compound, symmetry, method, result
InLaO3, "R-3c, rhombohedral", DFT-LDA, highest zone-center phonon frequency of the computed cell 652.2 cm^-1
Be4SeS3, "Amm2, orthorhombic", PET-OMAD-S (machine-learned potential), highest zone-center phonon frequency of the computed cell 609.2 cm^-1; ΔH_mix relative to BeS (P42/mnm) and BeSe (P42/mnm) 11.07 meV per atom
SiP, "Cm, monoclinic", r2SCAN+rVV10, highest zone-center phonon frequency of the computed cell 548.0 cm^-1
Hg4Mg2Se3S3, "P1, triclinic", HSE, highest zone-center phonon frequency of the computed cell 345.2 cm^-1; ΔH_mix relative to MgHg2S3 (Cmc21) and MgHg2Se3 (Cmc21) -5.602 meV per atom
MnFeSrSi2, "I-4m2, tetragonal", SevenNet-0 (machine-learned potential), highest zone-center phonon frequency of the computed cell 373.3 cm^-1
PbSn8Ge, "P4/m, tetragonal", r²SCAN, highest zone-center phonon frequency of the computed cell 99.45 cm^-1
LaSe2Cl2, "C2/m, monoclinic", rVV10, highest zone-center phonon frequency of the computed cell 309.2 cm^-1
AuK4ICl2, "P2/m, monoclinic", r²SCAN, highest zone-center phonon frequency of the computed cell 151.3 cm^-1
Cd3BeTe4, "P-43m, cubic", MACE-MPA-0+D3(BJ) (machine-learned potential), highest zone-center phonon frequency of the computed cell 425.0 cm^-1
In3AlS4Se2, "Cm, monoclinic", r²SCAN, highest zone-center phonon frequency of the computed cell 451.9 cm^-1; ΔH_mix relative to In2S2Se (I41md) and Al2S2Se (I41md) -2.638 meV per atom
AuHSe, "Aem2, orthorhombic", r2SCAN+D3(BJ), highest zone-center phonon frequency of the computed cell 2334 cm^-1
Pt2PdK2Te4, "Fmmm, orthorhombic", PET-OMAD-S (machine-learned potential), highest zone-center phonon frequency of the computed cell 220.4 cm^-1